Simulation summary

NbMoRu6 (space group P4/mmm, tetragonal), neutral V_Mo, 32-atom supercell at +2% equibiaxial strain parallel to (001), pure elements as reservoirs by LDA (remark: doubtful: it includes the strain energy of another functional's geometry) → E_f 4.4 eV
rhodochrosite (MnCO3), neutral V_C, 40-site supercell, all Δμ = 0 relative to the elemental phases by r²SCAN+rVV10 (remark: doubtful: it includes the strain energy of another functional's geometry) → E_f 5.1 eV
Si, neutral Li_i, 54-site supercell, all Δμ = 0 relative to the elemental phases by r2SCAN → E_f 0.4 eV
Ga2Al3P4As (space group Cm, monoclinic), neutral As_Al (site 3 of 3), 30-site supercell, all Δμ = 0 relative to the elemental phases by PET-OMat-S+D3(BJ) (machine-learned potential) → E_f 2.6 eV
Fe6Co5Ni (space group Pmmm), neutral Co vacancy (site 2 of 3), 24-atom cell, from the pure elements by PET-OMat-S (machine-learned potential) → E_f 1.5 eV
GaNbC2 (space group P63mc, hexagonal), neutral V_Ga, 32-site supercell, all Δμ = 0 relative to the elemental phases by PBEsol → E_f 5.4 eV
CoAl5 (space group P2/m, monoclinic), neutral V_Al (next to 10 Al and 2 Co), Al-rich case, periodic cell with 36 atoms by LDA (remark: doubtful: it includes the strain energy of another functional's geometry) → E_f 0.8 eV
W2MoGe2Si4 (space group Fmm2, orthorhombic), neutral V_Si (next to 2 Ge, 3 Mo, 3 Si and 2 W), 27-site supercell, all Δμ = 0 relative to the elemental phases by LAK (remark: doubtful: it includes the strain energy of another functional's geometry) → E_f 2.3 eV
WSiC2 (space group P3m1), neutral C-on-Si antisite (site 2 of 2), 32-atom cell, from the pure elements by PET-OMat-S (machine-learned potential) → E_f 3.5 eV
GaN, neutral V_N, N-rich case, periodic cell with 36 atoms by PET-OMat-S+D3(BJ) (machine-learned potential) → E_f 3.1 eV
Ba2LaTaO6 (space group R-3, rhombohedral), neutral Ta_i, 30-site supercell, all Δμ = 0 relative to the elemental phases by r2SCAN → E_f 6.0 eV
high-temperature tetragonal NbPO5, neutral V_O (next to 1 P), 28-site supercell, all Δμ = 0 relative to the elemental phases by PBE → E_f 4.4 eV
Mg2Zn3S4Se (space group Cm), neutral Se-on-S antisite (site 2 of 4), 30-atom cell, from the pure elements by r²SCAN+D4 (remark: doubtful: it includes the strain energy of another functional's geometry) → E_f 0.3 eV
HfPdSi (space group Pnma, orthorhombic), neutral V_Si, 24-site supercell, all Δμ = 0 relative to the elemental phases by PET-OMat-S (machine-learned potential) → E_f 2.7 eV
RbFeTe2 (space group C2/c, monoclinic), neutral V_Te, 32-site supercell, all Δμ = 0 relative to the elemental phases by PBE → E_f 1.5 eV
TiGeO4 (space group P-421m, tetragonal), neutral V_Ge, 24-site supercell, all Δμ = 0 relative to the elemental phases by RPBE (remark: doubtful: it includes the strain energy of another functional's geometry) → E_f 9.9 eV
GeSi7 (space group R3, rhombohedral), neutral V_Ge, Si-rich case, periodic cell with 32 atoms by LDA (remark: doubtful: it includes the strain energy of another functional's geometry) → E_f 3.2 eV
NbWSe4 (space group P-6m2, hexagonal), neutral V_Se (next to 3 W), 24-site supercell, all Δμ = 0 relative to the elemental phases by rVV10 → E_f 3.3 eV
Ge3N4 (space group I-43d, cubic), neutral V_N, N-rich case, periodic cell with 28 atoms by MACE-MPA-0+D3(BJ) (machine-learned potential) → E_f 1.9 eV
Hf2S (space group P63/mmc, hexagonal), neutral V_Hf, S-rich case, periodic cell with 24 atoms by PBE → E_f 1.3 eV
NbSnSe4 (space group P-3m1, trigonal), neutral V_Se (next to 3 Sn), 24-site supercell, all Δμ = 0 relative to the elemental phases by r²SCAN+D3(BJ) → E_f 1.6 eV
Ta5NbN6 (space group Cm, monoclinic), neutral N_i, 24-site supercell, all Δμ = 0 relative to the elemental phases by PET-OMAD-S (machine-learned potential) → E_f 0.9 eV
O3-NaRhO2, neutral V_O, 28-atom supercell at -3% equibiaxial strain parallel to (0001), pure elements as reservoirs by PBEsol (remark: doubtful) → E_f 2.8 eV
HfN (space group P63/mmc, hexagonal), neutral V_N, Hf-rich case, periodic cell with 36 atoms by PBEsol → E_f -0.1 eV